Simulation summary

With r2SCAN+rVV10, we obtain for the band of the symmetric N-C stretch of CH3 bonded to N (one mode per cell) at the reacting site after the step O-Hf(C5H5)(NMe2)2* → O-HfH(C5H5)(NMe2)* + MeN=CH2 (earlier: HfCp(NMe2)3 binds at O-H and loses NMe2 as HNMe2) on α-cristobalite SiO2(101) with 4.9 single silanols per nm² (1.6 nm² cell) (remark: such values missed their lab check in r2SCAN+rVV10; the product may have lower forms) a ν̃_harm of 958 cm⁻¹ and a harmonic wavenumber with deuterium substituted for hydrogen of 842 cm⁻¹.
With DFT (PBEsol), we obtain for the band of the N-H stretch of hydrogen-bonded NH2 bonded to Hf and Si (the lower in wavenumber of 2 such; one mode per cell) at the reacting site before the step N-H* + N-Hf(NH2)3* → (N)2Hf(NH2)2* + NH3 (earlier: HfCl4 binds at N-H and loses Cl as HCl, then NH3 replaces the grafted group's Cl with NH2, releasing HCl (three times)) on β-Si3N4(0001) with 6.0 NH2/nm² and 6.0 NH/nm² (1.5 nm² cell) (remark: such values missed their lab check in r2SCAN+rVV10) a ν̃_harm of 3090 cm⁻¹.
Calculations on the band of the wag of GeH2 bonded to two Ge (mixed with the bend of SiH bonded to Ge and two Si; one mode per cell) at the reacting site after the step Ge2H6(g) → Ge2H5* + H* (at the two atoms of one dimer (bare Si and bare Ge)) on Si(001)-(2×1) surface terminated with hydrogen except at the reaction site (2.4 nm² cell) with r2SCAN+rVV10 (remark: the product may have lower forms) yield a ν̃_harm of 605 cm⁻¹ and a harmonic wavenumber with deuterium substituted for hydrogen of 437 cm⁻¹.
Calculations on the band of the bend of OH bonded to two Hf (the 2nd highest in wavenumber of 3 such; one mode per cell) at the reacting site before the step O-H* + O-HfCl3* → (O)2HfCl2* + HCl (earlier: HfCl4 binds at O-H and loses Cl as HCl; one surface proton had also moved) on hydroxylated m-HfO2(001) with 7.6 bridging OH/nm² (1.1 nm² cell) with DFT (PBEsol) (remark: such values missed their lab check in r2SCAN+rVV10) yield a ν̃_harm of 1018 cm⁻¹.